{"compound": "an isolated pair of neutral Zn and Ru atoms", "system": "lowest electronic state found, the interaction energy over the bare nuclei's repulsion", "method": "scalar-relativistic r2SCAN", "remark": "not checked against measurements", "V(r)/[Z₁Z₂e²/(4πε₀r)] at a separation of 0.3 Å": 0.132, "V(r)/[Z₁Z₂e²/(4πε₀r)] at a separation of 0.35 Å": 0.103, "V(r)/[Z₁Z₂e²/(4πε₀r)] at a separation of 0.4 Å": 0.0818, "V(r)/[Z₁Z₂e²/(4πε₀r)] at a separation of 0.45 Å": 0.0660, "V(r)/[Z₁Z₂e²/(4πε₀r)] at a separation of 0.5 Å": 0.0538, "V(r)/[Z₁Z₂e²/(4πε₀r)] at a separation of 0.6 Å": 0.0337}
{"compound": "a-Si3N4 surface bearing 4.3 NH2 groups and 4.3 NH groups per nm²", "system": "Mo(CO)6 adsorbed on a full inhibitor layer of benzotriazole (bound by benzotriazole + NH2* → C6H4N3* + NH3; 3.4 per nm²), less one molecule per cell,, 10 Pa gas pressure, 1.16 nm² cell", "method": "transition-state theory on HSE06-D3(BJ)//r2SCAN+rVV10", "remark": "not checked against measurements; one patch of a glass that a learned potential made; the slab has a lower form; with estimated vibrations", "base-10 logarithm of the equilibrium fractional coverage of the intact adsorbate at 250 °C, without reactions": -6.2}
{"compound": "alpha-quartz SiO2", "space_group": "P3221", "system": "As on Si's site next to interstitial H, charge -1, spin 1/2, about C1 symmetry, nucleus: O with 1 Si at 1.58 Å and 1 As at 1.92 Å, 1.92 Å from the atom with the most spin", "method": "r2SCAN on HSE06 geometries", "remark": "this charge is never the stable one", "local spin population from Voronoi analysis [electrons]": 0.091}
{"compound": "Al in place of Zr paired with a vacancy of O at the 180° domain wall on (010) in polar orthorhombic (Pca21) ZrO2", "system": "with the tetragonal pattern reversed and the polar layers in register, which is locally Pbca, charge +1, defect at (0, 0, 0) and (0.25, -0.25, 0.25) of the non-polar parent's cell, 3-fold O site, one defect per 54 Å² of wall, wall moving with oxygen crossing the cation plane", "method": "LDA on r2SCAN+rVV10 geometries", "remark": "not checked against measurements; a lower path may be missing; uncorrected for its images' field, which can attract the wall", "domain-wall step barrier through the defect, easier direction [eV]": 0.755, "Ea for the wall step through the defect, harder direction [eV]": 0.889, "overall activation energy for the domain wall to cross the defect, easier direction [eV]": 0.931, "overall barrier to wall passage through the defect, higher-barrier direction [eV]": 0.932}
{"compound": "CuAu-I ordered InGaAs2", "system": "point defect W_Ga, alloy with ordered site occupancies, energetically preferred defect structure taken separately for each charge", "method": "r²SCAN", "remark": "not checked against measurements", "lowest principal elastic dipole moment at charge +1 and EF = Ev (positive sign: defect expands the lattice) [eV]": -0.1, "elastic dipole P_mid (intermediate eigenvalue, positive for outward expansion of the crystal), charge +1, EF = VBM [eV]": 2.9, "highest elastic dipole principal value for the defect with charge +1, Fermi level at the top of the valence band (expansion positive) [eV]": 2.9}
{"compound": "polar orthorhombic (Pca21) Hf0.5Zr0.5O2 with Se on 3.12% of the anion sites", "system": "no applied stress, random alloy modelled by one Hf16Zr16O62Se2 SQS, single-domain, axis convention: 1 the longest axis, 3 parallel to P on the fluorite-referenced branch", "method": "r2SCAN+rVV10", "remark": "not checked against measurements", "d33 [pm/V]": -3.3, "d31 [pm/V]": -0.6, "d32 [pm/V]": -4.4, "d15 [pm/V]": -2.8, "d24 [pm/V]": 8.9, "d33,f (clamped film, along c) [pm/V]": -5.07}
{"compound": "amorphous 2:2:1 indium-gallium-zinc oxide", "system": "Ga atom (bonded to 4 O at 1.82 to 1.87 Å), quenched structure 7, no defects", "method": "r2SCAN with semicore states", "remark": "such values missed their lab check; a learned potential made the glass; the sign means little, as η is near 1", "⁷¹Ga quadrupolar coupling constant C_Q [MHz]": 10.9}
{"compound": "2H-AlN", "system": "point defect Mg_Al, charge 0, spin 1/2, about C3v symmetry, nucleus: Al with 4 N at 1.84 to 1.91 Å, 3.78 Å from the atom with the most spin, mean of 6 alike", "method": "PBEsol on HSE06 geometries", "remark": "the sign means little, as η is near 1", "²⁷Al quadrupolar coupling constant [MHz]": -3.60}
{"compound": "amorphous In-Zn oxide (In:Zn = 1:1)", "system": "O atom (bonded to 4 In; 2.73 Å from the defect) at interstitial H (charge -1; as H on metal; nearest metals Zn at 1.7 Å, In at 1.8 Å, In at 3.1 Å, Zn at 3.1 Å and In at 3.3 Å)", "method": "r²SCAN", "remark": "not checked against measurements; a learned potential made the glass; usually not the lowest form at this charge; includes a lasting rearrangement of the glass; without the cell's charged background, about 0.2 eV higher per unit of positive charge; with the core hole its sign may differ", "initial-state O 1s core-level binding energy shift relative to the O average in the defect-free film [eV]": 0.09, "O 1s BE shift (initial state only, same atom, defective minus pristine) [eV]": 0.14}
{"compound": "the reaction IrH(CO)3* → Ir(CO)3* + H* on Ir(111)", "method": "harmonic transition-state theory on optB88-vdW//rev-vdW-DF2", "remark": "the same calculation in rev-vdW-DF2 missed its lab check on barriers", "log10 of the forward rate coefficient in s⁻¹ at 200 °C": 12.3, "log10 of the forward rate coefficient in s⁻¹ at 300 °C": 12.5, "log10 of the forward rate coefficient in s⁻¹ at 400 °C": 12.6, "log₁₀(k_−1/s⁻¹), reverse step, per site with θ = 1 for each reacting adsorbate, T = 300 °C": 10.6}
{"compound": "monoclinic Ga2O3", "system": "point defect Se_O, 3-coordinated O site shared by two Ga octahedra, 1×10²⁰ uncharged defects per cm³", "method": "r2SCAN + T-matrix and Boltzmann transport", "remark": "this method missed its lab check", "mean phonon scattering rate at 1.5 THz due solely to defect-induced IFC changes [ns⁻¹]": 0.71, "mean phonon scattering rate at 2 THz due solely to defect-induced IFC changes [ns⁻¹]": 3.4, "mean phonon scattering rate at 3 THz due solely to defect-induced IFC changes [ns⁻¹]": 22, "mean phonon scattering rate at 4 THz due solely to defect-induced IFC changes [ns⁻¹]": 76, "mean phonon scattering rate at 6 THz due solely to defect-induced IFC changes [ns⁻¹]": 68}
{"compound": "CoCl2(10-14) with one added CoCl2 unit", "system": "reaction Co* + Cl* + Hacac(g) → Co(acac)* + HCl(g) at the added Co atom (originally bonded to 4 Cl), simulation cell with a 1.49 nm² cross-section parallel to the surface", "method": "r2SCAN+rVV10", "remark": "not checked against measurements", "ΔE_uptake of the ligand [eV]": -0.78}
{"compound": "orthorhombic HfO2(100) on amorphous Al2O3", "system": "Al atom (bonded to 6 O at 1.79 to 2.18 Å; 0.8 Å into the amorphous Al2O3 from the interface) in a stack", "method": "HSE", "remark": "one small model of the interface", "IAO partial charge on Al in the ground state [e]": 1.21}
{"compound": "rhombohedral (R3m) InGaZnO4 in which 4% of the In is replaced by Sn ([Sn] = 4.9×10²⁰ cm⁻³)", "system": "crystalline, Ga and Zn in distinct layers, ordered neutral dopants, lattice constants fixed at pristine r2SCAN values, SOC neglected", "method": "r²SCAN", "remark": "the same calculation in HSE06 missed its lab check", "absorption-edge blueshift of the pristine host in the rigid-band approximation (RBA) at equivalent electron doping [eV]": 0.794, "rigid-band electron optical effective mass of the undoped host at equal carrier density [m0]": 0.354, "unscreened intraband plasma energy ħω_p of the dopant-free host with the Fermi level rigidly shifted to the same electron density [eV]": 1.38}
{"compound": "amorphous gallium zinc oxide with an atomic Ga:Zn ratio of 5:1", "system": "Ga atom (bonded to 4 O; 3.07 Å from the defect) at interstitial H (charge -1; as H on metal; nearest metals Ga at 1.7 Å, Ga at 2.0 Å, Ga at 2.5 Å, Zn at 2.9 Å and Ga at 3.1 Å)", "method": "r²SCAN", "remark": "such values missed their lab check; a learned potential made the glass; usually not the lowest form at this charge", "⁷¹Ga quadrupolar coupling constant C_Q [MHz]": 26.9, "quadrupole asymmetry parameter η": 0.50}
{"compound": "underdense amorphous InGaZnO4 of density 4.75 g/cm³", "system": "O atom (bonded to 2 Ga and 1 Zn; 3.65 Å from the defect) at an O vacancy holding two H (charge +2; as one H on metal and a hydroxyl; the missing O was bonded to 1 Ga and 2 Zn; nearest metals Ga at 1.8 Å, Zn at 2.5 Å, Zn at 2.8 Å, In at 3.1 Å and Ga at 3.7 Å)", "method": "LAK on r2SCAN geometries", "remark": "such values missed their lab check; a learned potential made the glass", "C_Q (e²qQ/h) of ¹⁷O [MHz]": 4.93}
{"compound": "dissociative ionization of gaseous SiF2(OSiH3) into SiF(OSiH3) + F⁺ + 2 e⁻ by electron impact", "method": "CCSD(T)//ωB97X-D3(BJ)", "remark": "not checked against measurements", "thermochemical onset at 0 K [eV]": 21.89}
{"compound": "polar o-phase (Pca21) Hf0.5Zr0.5O2 (101) film with 6 layers of metal ions and vacuum on both sides", "system": "c as the polar axis, Hf and Zr alternating plane by plane, 37 Å² slab cell with 1 × (F replacing O on its negative face plus F⁻ added on its positive face)", "method": "r2SCAN+rVV10", "remark": "not checked against measurements; the k-mesh can miss a band edge", "ionization energy I at the face with positive polarization charge [eV]": 7.13, "ionisation energy at the polarisation's negative face [eV]": 7.46, "depth of the conduction band minimum below the vacuum level of the positive polar face [eV]": 3.01, "electron affinity χ of the negatively poled surface [eV]": 3.33, "theoretical band-gap energy (counting any surface states) [eV]": 4.12}
{"compound": "pristine W(110) compared to a-SiO2 with a surface OH density of 4.1 per nm²", "system": "initial uptake of Hf(NO3)4 after the inhibitor (dimethylamino)trimethylsilane (100 Pa; a full layer wherever it stays), p_precursor = 10 Pa", "method": "transition-state theory on optB88-vdW//r2SCAN+rVV10 (no better than guessing on published processes)", "remark": "r2SCAN+rVV10 missed its lab check on sticking probabilities; first steps on ideal surfaces, not a film's selectivity; one patch of a glass that a learned potential made; the slab has a lower form; this approach missed its lab check on selectivity; uptake on SiO2 may be too high; uptake on W(110) may be too high", "log10(R_W(110)/R_SiO2) for uptake at 150 °C": 19.8, "log10(R_W(110)/R_SiO2) for uptake at 250 °C": 17.2}
{"compound": "zincite (ZnO)", "system": "point defect P_O, q = -1, n_def = 1 × 10²⁰ cm⁻³, no scattering by free carriers", "method": "PBEsol (partly with r2SCAN force constants) + T-matrix and Boltzmann transport", "remark": "the same calculation in r2SCAN missed its lab check on dopants that give free carriers; the defect's scattering is probably a little low; the change in the bonds probably reaches beyond the atoms calculated", "mean phonon scattering rate at 1.5 THz due solely to defect-induced IFC changes [ns⁻¹]": 4.7, "mean phonon scattering rate at 2 THz due solely to defect-induced IFC changes [ns⁻¹]": 27, "mean phonon scattering rate at 3 THz due solely to defect-induced IFC changes [ns⁻¹]": 48, "mean phonon scattering rate at 4 THz due solely to defect-induced IFC changes [ns⁻¹]": 49}
{"compound": "amorphous 2:1:2 indium-gallium-zinc oxide", "system": "Zn atom (neighbours O at 1.92, 1.94 and 1.96 Å; H at 1.72 Å; nearest metal Zn at 2.87 Å; 1.72 Å from the defect) at an O vacancy holding one H (charge +1; as H on metal; the missing O was bonded to 2 In and 2 Zn; nearest metals Zn at 1.8 Å, Zn at 1.9 Å, In at 2.2 Å, In at 2.6 Å and Ga at 3.4 Å)", "method": "LAK ΔSCF on r2SCAN geometries", "remark": "not checked against measurements; a learned potential made the glass; without the cell's charged background, about 0.2 eV higher per unit of positive charge", "core-electron binding energy shift ΔCEBE of Zn 2p from the Zn mean in the defect-free film [eV]": 0.36}
{"compound": "Si", "space_group": "Fd-3m", "system": "stretched equally in all directions within (110), thickness unconstrained", "method": "r²SCAN", "mean in-plane true stress σ∥ (biaxial ε = 12%) [GPa]": 17.3, "mean in-plane true stress σ∥ (biaxial ε = 14%) [GPa]": 18.2, "mean in-plane true stress σ∥ (biaxial ε = 16%) [GPa]": 18.6, "mean in-plane true stress σ∥ (biaxial ε = 18%) [GPa]": 18.7, "mean in-plane true stress σ∥ (biaxial ε = 20%) [GPa]": 18.5, "mean in-plane true stress σ∥ (biaxial ε = 22%) [GPa]": 17.9}
{"compound": "hydrogenated amorphous silicon nitride (SiN:H) with 20% H (modelled as Si44N62H26)", "system": "one CO molecule, at one cell's bottleneck, centred 1.66 Å from the nearest atom of the undisturbed glass, closest contact C to H 2.24 Å", "method": "r2SCAN on r2SCAN+rVV10 geometries", "remark": "not checked against measurements; the glass is a bond-switching model; bonds of the glass change; for the intact gas, which may also react with the glass; the gas reacts beyond the saddle", "Ea for permeation (highest transition state on the easiest route through the glass vs. the free gas) [eV]": 2.93, "diffusion barrier (highest point on the lowest-barrier path through the glass, relative to the lowest-energy site) [eV]": 2.32}
{"compound": "amorphous 3:1:1 indium-gallium-zinc oxide", "system": "O atom (bonded to 3 In and 1 Ga; 2.81 Å from the defect) at an O vacancy (charge 0; the missing O was bonded to 3 In and 1 Ga; nearest metals In at 1.7 Å, Ga at 1.7 Å, In at 2.6 Å, In at 2.8 Å and In at 3.5 Å)", "method": "r²SCAN", "remark": "such values missed their lab check; a learned potential made the glass", "C_Q (e²qQ/h) of ¹⁷O [MHz]": -2.82, "quadrupole asymmetry parameter η": 0.77}